Simulation summary

Crystal; Space group; System; Functional; Remark; Result
amorphous multicomponent oxide with In, Ga and Zn cations in a mole ratio of 1:3:6; -; "Zn atom (neighbours O at 1.94, 1.96, 1.97 and 2.13 Å; nearest metal Ga at 2.79 Å; 2.54 Å from the defect) at interstitial H (charge +1; as a hydroxyl; nearest metals Zn at 2.5 Å, Zn at 2.5 Å, Zn at 2.5 Å, In at 2.6 Å and Zn at 3.1 Å)"; LAK on r²SCAN geometries; "such values missed their lab check; a learned potential made the glass"; "QCC C_Q for Zn-67 23.8 MHz; EFG tensor asymmetry 0.28"
the reaction SiHBr* → SiH* + Br* on Si-terminated tetragonal WSi2(112); -; -; harmonic transition-state theory on r²SCAN+rVV10//rev-vdW-DF2; the same calculation in rev-vdW-DF2 missed its lab check on barriers; log10 of the reverse rate constant in s⁻¹ at 300 °C, per site at unit coverages 7.3
freestanding HfO2 membrane with (010) faces and 6 cation layers, derived from the polar oIII polymorph (Pca2_1); -; bulk polarization along c, pristine surfaces; r²SCAN+rVV10; "not checked against measurements; the k-mesh can miss a band edge"; "two-surface average ionization energy (IE) 7.44 eV; E_vac − E_CBM averaged over both faces 3.11 eV; computed electronic band gap (counting any surface states) 4.32 eV"
hexagonal ruthenium (Ru); P63/mmc; vacancy-trapped carbon, C coordinated by 5 Ru, vacancy formation energy included, C from CH4 releasing H2; PBEsol on rescaled r²SCAN geometries; not checked against measurements; "solution energy without ZPE correction 4.95 eV; energy of solution corrected for zero-point vibrations using r2SCAN frequencies 4.40 eV"
gaseous Pt(C2H4)(CO)3; -; name: tricarbonyl(ethylene)platinum; ωB97M-V without VV10//ωB97X-D3(BJ); -; μ_tot 2.07 D
TiHCl adsorbed on N/Ti-terminated TiN(100); -; -; RPBE//rev-vdW-DF2; the same calculation in rev-vdW-DF2 missed its lab check; energy of formation from Ti(s) and HCl(g) -1.06 eV
CaPt2; P63/mmc; r2SCAN structure; r²SCAN + SOC + Boltzmann transport with a constant mean free path; "the same calculation in r2SCAN missed its lab check; a component's sign depends on the scattering that is assumed"; "weak-field ordinary Hall coefficient at 295 K with the magnetic field along the a axis -8.51 ×10⁻¹⁰ m³/C; ordinary part of the weak-field Hall coefficient at 295 K for H//c (RH < 0 if electron-like) -3.96 ×10⁻¹⁰ m³/C; orientationally averaged weak-field ordinary Hall coefficient at 295 K -6.99 ×10⁻¹⁰ m³/C"
C vacancy near the SiO2/4H-SiC interface, with SiO2 on both polar faces; -; in 4H-SiC, 3.1 Å from interface 2 on the C face (000-1) facing SiO2, bonded to 4 Si; r2SCAN; "one site in one model; the carrier is trapped on other atoms nearby; the same calculation in HSE06 missed its lab check"; "thermodynamic charge-state transition energy (+1/0) measured from the valence band top of 4H-SiC 0.97 eV; thermodynamic charge-state transition energy (0/-1) measured from the valence band top of 4H-SiC 2.14 eV"
isolated neutral Mg–Nb atom pair; -; lowest electronic state found, relative to the separated-atom limit; scalar-relativistic MP2; not checked against measurements; "pair potential V(r) at r = 0.25 Å 5706.9 eV; pair potential V(r) at r = 0.3 Å 3715.5 eV; pair potential V(r) at r = 0.35 Å 2546.9 eV; pair potential V(r) at r = 0.4 Å 1825.7 eV; pair potential V(r) at r = 0.45 Å 1347.2 eV; pair potential V(r) at r = 0.5 Å 997.2 eV"
gas-phase reaction TiCl4(SMe2) → TiCl4 + Me2S; -; -; PBE0-D3(BJ); not checked against measurements; "bond dissociation enthalpy (BDE) at 298 K 54.5 kJ mol⁻¹; ΔS(298 K, 1 bar) for the reaction 154 J/(mol K)"
amorphous multicomponent oxide with In, Ga and Zn cations in a mole ratio of 5:1:3; -; "Zn atom (bonded to 4 O; 2.56 Å from the defect) at interstitial H (charge -1; as a hydroxyl; nearest metals Zn at 2.6 Å, In at 2.6 Å, Zn at 3.0 Å, In at 3.0 Å and In at 3.2 Å)"; HSE06 on r²SCAN geometries; "such values missed their lab check; a learned potential made the glass; it may ionize in a larger cell; metals trap two of the electrons, and in HSE06 such forms are almost never as stable as charge +1; includes a lasting rearrangement of the glass"; QCC C_Q for Zn-67 -13.7 MHz
gaseous SiCl2; -; name: silicon dichloride; r²SCAN-D4//ωB97X-D3(BJ); -; adiabatic IE 9.33 eV